r²SCAN predicts that VPd9Al2 [P4/mmm] has a plasma frequency of 2.85 eV, a rms Fermi velocity of 2.80 ×10⁵ m/s, a resistivity times mean free path of 19.2 ×10⁻¹⁶ Ω m², a lowest plasma frequency of 2.05 eV, a highest plasma frequency of 3.18 eV and a resistivity times mean free path along best axis of 16.1 ×10⁻¹⁶ Ω m².
r²SCAN predicts that rhombohedral Ti4VS8 [No. 166] has a mean Bader charge (Ti) of 1.79 e, a mean Bader charge (V) of 1.42 e and a mean Bader charge (S) of -1.07 e.
r²SCAN predicts that rhombohedral ZnThN2 [No. 166] has a computed band gap of 2.35 eV.
r²SCAN predicts that rhombohedral LaPt4CuGa2 [No. 166] has a volume of 17.4 Å³ per atom.
r²SCAN predicts that monoclinic Sc2PtSi [No. 11] has an interband ε2 (3 eV) of 10 and an interband ε2 (5 eV) of 9.5.
r²SCAN predicts that cubic MgAu2Zn [No. 225] (remark: metallic, and in good metals electrons carry most of the heat) has a bulk over shear modulus of 4.30, a longitudinal sound speed of 3.46 km/s, a transverse sound speed of 1.46 km/s, a mean sound speed of 1.65 km/s, a Debye temperature of 193 K and a minimum lattice thermal conductivity of 0.55 W/(m K).
r²SCAN gives tetragonal Sc3As2Te [No. 139] a unscreened plasma energy of free electrons of 3.90 eV, a least unscreened plasma energy over polarisations of 3.73 eV, a lowest plasmon of 17.14 eV, a sunlight absorbed by an opaque piece of 61 %, a daylight through a 10 nm film of 40 % and a width of hyperbolic range of 0.00 eV.
r²SCAN predicts that NaLiSn2S4 [Fmm2] has a states at Fermi level with spin-orbit coupling of 0.14 per eV per atom.